Calculated properties

1. thermal Ni(Me-amd)2/Si₃H₈ ALD process for NiSi on the Ni,Si-terminated (010) face of NiSi, with lattice axes chosen so that b < a < c, doses: 10 Pa for 2 s then 100 Pa for 10 s, with 5 s purges, Me-amd: N,N'-dimethylacetamidinate: a mean-field microkinetic model on r2SCAN+rVV10//rev-vdW-DF2 (worse than guessing on published processes) (remark: this model missed its lab check; growth from the precursor alone may be false; the precursor already loosens a ligand as it lands; the model has no sink for the precursor's carbon, so any that stays limits growth; saturation is unsure, as dense layers rebuild the surface; no growth of NiSi, with solid Si3N4 favoured; that may be false, as this functional puts deposition too far uphill) net growth per cycle (GPC) of Ni at 100 °C 0.089 atoms/nm², net growth per cycle (GPC) of Si at 100 °C 0.044 atoms/nm²
2. thermal ALD of Ni on Ni(111) from Ni(EtCp)2, then O2, then H2, doses: 10 Pa for 2 s then 100 Pa for 10 s then 100 Pa for 10 s, with 5 s purges: a mean-field microkinetic model on r2SCAN+rVV10//rev-vdW-DF2 (worse than guessing on published processes) (remark: this model missed its lab check; the model has no sink for the precursor's carbon, so any that stays limits growth; self-limited growth) net growth per cycle (GPC) of Ni at 200 °C 1.7 atoms/nm², net growth per cycle (GPC) of Ni at 300 °C 1.8 atoms/nm², net growth per cycle (GPC) of Ni at 400 °C 1.8 atoms/nm²